DFT results

Task: estimate the HSE06@PBE result for NaTlO2 (R-3m).
Answer: calculated largest energy gap near the Fermi level 1.780 eV and calculated ε(lowest unoccupied) − ε(highest occupied) 1.780 eV

Task: estimate the DFT-LDA result for the (010) surface of TiTaCoAl3 (Amm2) (7.3 Å film).
Answer: average DOS within approximately ±0.2 eV of the Fermi level 0.726 states/eV per atom

Task: estimate the PW91 result for MgNi2O3 (P-3m1).
Answer: max. atomic spin moment m_s 1.580 Bohr magnetons

Q: What does PET-MAD-S 1.6 (machine-learned potential) give for ZrPtS4 (Imma)?
A: The formation energy per atom is -1.05 eV/atom.

Task: estimate the AM05 result for the point defect v_Ti^{0} (next to 6 C) in Ti2CN (R-3m) (32-atom cell, from the pure elements) (remark: doubtful: it includes the strain energy of another functional's geometry).
Answer: defect formation enthalpy ΔH_f 8.32 eV

Task: estimate the GGA-PBE result for a (11-20) slab of ordered GaP0.5Sb0.5 (R3m) (8.3 Å film).
Answer: calculated lowest direct band-gap energy E_dir 1.075 eV

Q: What does SevenNet-0 (machine-learned potential) give for a (0 1 0) slab of Ta2VC3 (Immm) (4.4 Å film)?
A: The E_surf is 1.21 J m⁻².

Task: estimate the PW91 result for Hf2TiSe6 (R-3) (remark: doubtful).
Answer: average DOS within approximately ±0.2 eV of the Fermi level 0.140 states/eV per atom

Q: What does PBE+D3(BJ) give for the point defect P_Se (3-fold site) in rhombohedral Bi2Se3 (R-3m) (4.76% P)?
A: The length of lattice vector a is 4.126 Å, the lattice parameter c is 28.36 Å, the average distance from the dopant site to its 3 nearest neighbors is 2.728 Å and the relative variation of the volume per atom is -1.083 %.

Task: estimate the GGA-PBE result for the point defect v_C^{0} in delta-WC (under -3% of biaxial strain in the (0001) plane, 36-atom cell, C-rich).
Answer: defect formation enthalpy ΔH_f 2.36 eV

Q: What does DFT-LDA give for an isolated sheet of Bi3SbTe6?
A: The ionisation energy is 5.50 eV.

Q: What does PBE+D3 give for SnSiO4 (Pnc2) (remark: doubtful: it includes the strain energy of another functional's geometry)?
A: The mixing enthalpy with respect to Pbcn SnO2 and Pbcn SiO2 is 109.2 meV atom⁻¹.

Q: What does DFT-LDA give for the point defect Ga_C in BC8 C (1 in 32)?
A: The total magnetization of the cell is 0.900 Bohr magnetons and the max. atomic spin moment m_s is 0.170 Bohr magnetons.

As measured, Ni (Fm-3m) has a saturation moment per atom of 0.6 μB (bulk).
Task: estimate the RPBE result for Ni (Fm-3m).
Answer: net magnetic moment μ 0.65 Bohr magnetons per atom

Q: What does SevenNet-0+D3(BJ) (machine-learned potential) give for HfPt2S6 (P-31m) (remark: doubtful: it relaxed to a cell whose proportions differ from the given one's by over 8%)?
A: The formation energy per atom is -0.81 eV/atom.

Task: estimate the GGA-PBE result for HfZrWN3 (C2).
Answer: average DOS within approximately ±0.4 eV of the Fermi level 0.303 states/eV per atom